Computed values

the gas-phase ion-pair formation e⁻ + SiOCl(OH) → SiO(OH)⁺ + Cl⁻ + e⁻
functional: B2GP-PLYP-D3(BJ)//ωB97X-D3(BJ)
remark: not checked against measurements
thermochemical threshold at 0 K: 10.00 eV

e + LiBr → Li+ + Br- + e (ion-pair production, gas phase)
functional: ωB97M-V//ωB97X-D3(BJ)
remark: not checked against measurements
thermochemical threshold at 0 K: 6.30 eV

gas-phase dissociative electron attachment e⁻ + Ta(SiMe3)Cl4 → Ta(SiMe3)Cl3 + Cl⁻
functional: r²SCAN-D4//ωB97X-D3(BJ)
remark: not checked against measurements
thermochemical threshold at 0 K: 0.45 eV

the gas-phase dissociative ionization e⁻ + HfCpMe → HfMe + Cp⁺ + 2 e⁻
functional: PBE0-D3(BJ)//ωB97X-D3(BJ)
remark: not checked against measurements
thermochemical threshold at 0 K: 12.62 eV